Q: What does DFT-PBEsol give for Be-Ti co-doped wurtzite AlN with 16.7% Be and 16.7% Ti on the cation sites (fully relaxed, one Al32Be8Ti8N48 SQS, lowest unconstrained polarization switching pathway found for 48 f.u.) (remark: not checked against measurements)?
A: The ferroelectric switching barrier is 60.3 meV per formula unit.

Task: estimate the RPBE ΔSCF on r2SCAN+rVV10 geometries result for a Co atom (bonded to 3 C and N, and to 2 Ru of the surface) of intact adsorbed Co(CO)3(NO) on bare Ru(0001) (coverage 0.99 per nm²) (remark: its lab check passed, but had no case like this; partly dissociated, with a bond stretched by over 18%; its calibration, in a metal, may not carry over; less sure for a transition metal in a compound).
Answer: Co 2p3/2 core-level binding energy relative to E_F (calibrated against one experimental peak) 779.21 eV

Task: estimate the LAK on r2SCAN geometries result for InAlP2 in the P-4m2 structure with 12.5% Be occupancy of the Al sublattice (1.4×10²¹ cm⁻³) (long-range-ordered alloy, regularly spaced neutral dopants, constrained to the pristine r2SCAN cell, no SO coupling) (remark: the same calculation in HSE06 missed its lab check).
Answer: calculated band gap change of the undoped host at the same hole concentration in a jellium background 0.048 eV, optical mass m_opt with the acceptors replaced by host atoms and jellium at the same hole count 0.740 m_0 and bare plasma frequency ω_p of the pristine host at equal hole density in a uniform neutralising background 1.59 eV

Task: estimate the DD-r2SCAN result for a S–N defect pair (S(Si)–N(Si)) in elemental silicon (lowest-energy configuration for each charge state).
Answer: (+1/0) donor level above the valence band 0.97 eV, pressure coefficient of ε(+1/0) − E_V -9 meV/GPa and linear pressure coefficient of E_CBM − ε(+1/0) -8 meV/GPa

Q: What does rev-vdW-DF2 give for the reaction HCOOH* → CHOH* + O* on Ir(111) precovered with 1.9 (EtCp) per nm² (1.61 nm² cell) (remark: not checked against measurements)?
A: The reaction energy with each species adsorbed separately is 0.19 eV.

Task: estimate the r2SCAN+rVV10 result for 4H-SiC(000-1), with one H on each top C atom, after replacing 1.0 H per nm² by I (0.98 nm² cell) (remark: on the hexagonally stacked one of this polytype's two terraces).
Answer: pre-modification mean Bader charge of surface C that becomes bonded to 1 added I -2.19 e, mean Bader charge of surface C bonded to 1 added I, after modification -2.20 e, mean d(C–Si) of intact back bonds, pre-modification, surface C receiving 1 added I 1.873 Å and mean interatomic distance along intact C–Si back bonds in the modified surface, for surface C binding 1 added I 1.887 Å

Task: estimate the r2SCAN+rVV10 on r2SCAN geometries result for one impact of a neutral 5 eV F atom on amorphous SiO2 bearing F, in a rearranged configuration (normal incidence, impact line 0.56 Å from a F atom 1.4 Å below the top and 0.92 Å from a Si atom 2.3 Å below the top, slab at 0 K, at peak force on the projectile) (remark: not checked against measurements; one trajectory, not a mean; a learned potential made the glass).
Answer: PE vs. resting slab + distant projectile 2.21 eV

Task: estimate the DFT-r2SCAN result for a Ga atom (bonded to 4 O; 2.93 Å from the defect) at an O vacancy (charge +2; the missing O was bonded to 2 Ga and 1 Zn; nearest metals Zn at 2.8 Å, Ga at 2.9 Å, Ga at 3.0 Å, Zn at 3.0 Å and Ga at 3.3 Å) in amorphous Ga-Zn-O with Ga:Zn = 1:2 (remark: such values missed their lab check; a learned potential made the glass; includes a lasting rearrangement of the glass).
Answer: ⁷¹Ga C_Q 25.0 MHz and quadrupole asymmetry parameter η 0.50

Q: What does harmonic transition-state theory on r2SCAN+rVV10//rev-vdW-DF2 give for SiH2Cl2* dissociation to SiHCl2* and H* on the Co/Si-terminated CoSi(100) surface at a preadsorbed Cl coverage of 8.5 nm⁻² (surface cell area 1.17 nm²) (remark: the same calculation in rev-vdW-DF2 missed its lab check on clean surfaces' barriers; the surface itself rearranges; the energy of spin polarization is rev-vdW-DF2's; getting through the layer probably has a higher barrier; the slab's lower magnetic state isn't used)?
A: The log10 of the probability of reaction per impinging gas molecule at 300 °C, provided the layer does not block it is -8.6.

Q: What does HSE06 on r2SCAN geometries give for a Zn atom (bonded to 4 O at 1.89 to 2.14 Å) in amorphous Ga-Zn-O with Ga:Zn = 1:1 (pristine structure from quench run 3) (remark: such values missed their lab check; a learned potential made the glass)?
A: The ⁶⁷Zn quadrupole coupling constant (C_Q) is 18.5 MHz.

Task: estimate the harmonic transition-state theory on rev-vdW-DF2 result for the reaction HiPr-amd* → iPr-amd* + H* on Al-terminated NiAl(100) (HiPr-amd: N,N'-diisopropylacetamidine, iPr-amd: N,N'-diisopropylacetamidinate) (remark: this method missed its lab check on barriers).
Answer: lg(k_fwd/s⁻¹) at 200 °C 5.2, lg(k_fwd/s⁻¹) at 300 °C 6.7, lg(k_fwd/s⁻¹) at 400 °C 7.8, log10 of the backward rate constant in site⁻¹ s⁻¹ at 300 °C and unit coverages -0.3 and log10 of the probability of reaction per surface impingement from the gas at 300 °C 0.0

Task: estimate the RPBE//rev-vdW-DF2 result for CH2CH2I(a) → CH2CHI(a) + H(a) on the Pt(111) facet.
Answer: activation barrier relative to the adsorbed reactant 1.14 eV

Q: What does optB88-vdW on rev-vdW-DF2 geometries give for an ordered monolayer of the sulfonic acid C18H38O3S (R-SO3H → RSO3* + H*, R = octadecyl, H* on a surface anion) on clean AlN(10-10) surface (grafting density 4.32 molecules/nm², 2 per simulation cell) (remark: not checked against measurements)?
A: The reaction energy per molecule relative to the uncoated surface and gas-phase molecules (negative = favorable) is -6.58 eV.

Task: estimate the r2SCAN-D4/SMD//B3LYP-D4 result for the aqueous cleavage of the Si-O bond of Si(OH)3-OPO(OH)2 (a cluster model of phosphosilicate glass) by HF with HCl (microsolvated by 3 additional H2O, c(preassociated etchant) = 1 mol/L, associative path) (remark: this method missed its lab check).
Answer: free energy of the pre-reaction complex with respect to the isolated reactants at 25 °C -19.8 kJ mol⁻¹, G(TS1) − G(separated reactants) for Si–F bond formation with H transfer at 25 °C 19.3 kJ mol⁻¹, Gibbs free energy change for forming the intermediate adduct from the separated reactants at 25 °C -28.6 kJ mol⁻¹, Gibbs energy at 25 °C of the second transition state, where the silicon–oxygen bond breaks, referenced to infinitely separated reactants -10.1 kJ mol⁻¹ and G(product complex) − G(separated reactants) at 25 °C -37.7 kJ mol⁻¹

Q: What does BEEF-vdW on rev-vdW-DF2 geometries give for an ordered monolayer of the phosphonic acid C12H27O3P (R-PO(OH)2 → RPO3H* + ½ H2, R = dodecyl) on bare Al(111) substrate (grafting density 4.15 molecules/nm², 2 per simulation cell) (remark: not checked against measurements)?
A: The substrate workfunction (WF) before SAM deposition is 4.27 eV.

Q: What does DFT-HSE06 give for a Cu–Ca defect pair (Cu(i)–Ca(Hf)) in m-hafnium dioxide (charge +2, spin 1/2, about C1 symmetry, nucleus: O with 3 Hf at 2.12 to 2.16 Å and 1 O at 2.30 Å, 2.3 Å from the atom with the most spin)?
A: The isotropic hyperfine interaction with the oxygen-17 nucleus is -59.3 MHz, the axial component of the ¹⁷O hyperfine tensor, (A∥ − A_iso)/2 is -69.5 MHz, the ¹⁷O C_Q is -7.04 MHz, the η is 0.23, the integrated spin magnetization in the atom's Voronoi volume is 0.429 electrons and the l = 0 projected spin population in the atom's PAW sphere is 0.010 electrons.

Q: What does DFT-HSE06 give for interstitial O near the SiO2/Si0.75Ge0.25(001) interface, with the Si0.75Ge0.25 strained to Si (2.4 Å into the amorphous SiO2 from interface 1, bonded to 2 Si at charge 0, bonded to 2 Si at charge -2, Fermi level at the VBM of Si0.75Ge0.25, against O2 molecules) (remark: one site in one model; the defect moves or rebonds away from this site; not checked against measurements)?
A: The defect formation energy E_f for q = 0 is 1.31 eV.

Q: What does TASK give for an O vacancy with 2 N in place of 2 O beside it near the interface of orthorhombic Hf0.5Zr0.5O2(100) on amorphous SiO2 (in o-Hf0.5Zr0.5O2, 0.7 Å away from interface 1) (remark: one site in one model; a metastable level in HSE06; involves a charge at which two N have bonded as N2 or its anion; the defect moves or rebonds away from this site; includes a wider rearrangement of the stack; the same calculation in HSE06 missed its lab check)?
A: The ε(+5/+4) − E_VBM (orthorhombic Hf0.5Zr0.5O2) is 1.15 eV, the ε(+3/+2) − E_VBM (orthorhombic Hf0.5Zr0.5O2) is 2.90 eV and the ε(+2/+1) − E_VBM (orthorhombic Hf0.5Zr0.5O2) is 3.83 eV.

Task: estimate the DFT-HSE06 result for a C–As defect pair (C(Ge)–As(Ge)) in germanium (spin-polarized, total moment 1 μB at charge state 0 and 0 μB at charge state -1) (remark: the pair isn't bound at some charges; such barriers missed their lab check, and real ones can be far lower).
Answer: Marcus barrier for electron capture in charge state 0 0.01 eV and Marcus hole-capture barrier, q = -1 0.43 eV

Task: estimate the binary-encounter-Bethe (BEB) theory on G0W0 levels//ωB97X-D3(BJ) result for gaseous SiH2FBr (name: bromofluorosilane) (remark: not checked against measurements).
Answer: Maxwellian electron-impact ionization rate coefficient at T_e = 2 eV 1.5e-16 m³/s, Maxwellian electron-impact ionization rate coefficient at T_e = 3 eV 1.4e-15 m³/s, Maxwellian electron-impact ionization rate coefficient at T_e = 5 eV 1.1e-14 m³/s and Maxwellian electron-impact ionization rate coefficient at T_e = 10 eV 5.8e-14 m³/s

Q: What does DFT-r2SCAN give for Al substituting for W at the coincidence interface of tetragonal WSi2(110) with Si-terminated 3C-SiC(111) (substitutional at the W site under greatest compression, 0.71 nm² per solute, 4:9 supercell matching, rotation 0.2°, in-plane strain in SiC of -1.7% and -2.5%) (remark: not checked against measurements; an idealized interface, with no sites tried inside the SiC)?
A: The E_seg relative to a substitutional site in bulk WSi2 (negative if bound) is -0.98 eV.

Q: What does RPBE//rev-vdW-DF2 give for the reaction HCOOH* → HCO* + OH* on Rh(211) precovered with 1.7 hfac per nm² (1.78 nm² cell, hfac: hexafluoroacetylacetonate) (remark: the layer has a lower arrangement that the search missed; the search may have missed a lower arrangement of the layer; the clean surface's cell may differ in width)?
A: The transition-state destabilization relative to the clean surface, both energies referenced to the gas (positive = less stable) is 0.15 eV.

Q: What does r2SCAN on HSE06 geometries give for Bi on Y's site in cubic Y2O3 (Ia-3) (charge +1, spin 1/2, on the Y site with 6 O at a mean 2.28 Å, about S6 symmetry, nucleus: O with 1 Bi at 2.26 Å and 3 Y at 2.29 to 2.37 Å, 2.26 Å from the atom with the most spin, mean of 6 alike) (remark: this charge is never the stable one; in a test radical the isotropic part was over 25% off the all-electron value)?
A: The isotropic hyperfine interaction with the oxygen-17 nucleus is -43.1 MHz and the axial component of the ¹⁷O hyperfine tensor, (A∥ − A_iso)/2 is -19.3 MHz.

Q: What does ωB97M-V//ωB97X-D3(BJ) give for the protolytic elimination of CH4 from BCl2CH3 + HCl to form BCl3 in the gas phase?
A: The Eckart tunnelling factor κ at 100 °C for the highest TS is 2.4, the Eckart tunnelling factor κ at 200 °C for the highest TS is 1.7, the Eckart tunnelling factor κ at 300 °C for the highest TS is 1.4 and the Eckart tunnelling factor κ at 400 °C for the highest TS is 1.3.